DFT results

1. alpha-alumina, Zr_Al-H_i associate, charge +1, spin 1/2, about C1 symmetry, nucleus: Al with 6 O at 1.88 to 1.94 Å and 1 H at 1.95 Å, 1.95 Å from the atom with the most spin: r2SCAN on HSE06 geometries (remark: this charge is never the stable one; the isotropic part lacks core polarization) ²⁷Al isotropic hyperfine coupling constant -13.3 MHz, axial part b of the aluminum-27 hyperfine interaction (A∥ = A_iso + 2b) 0.62 MHz
2. wurtzite aluminum nitride (P6_3mc), Na_Al, charge -1, spin 1/2, about Cs symmetry, nucleus: Al with 4 N at 1.88 to 1.90 Å, 4.57 Å from the atom with the most spin, mean of 2 alike: PBEsol on HSE06 geometries (remark: the isotropic part lacks core polarization) ²⁷Al isotropic hyperfine coupling constant -1.32 MHz, axial part b of the aluminum-27 hyperfine interaction (A∥ = A_iso + 2b) 1.49 MHz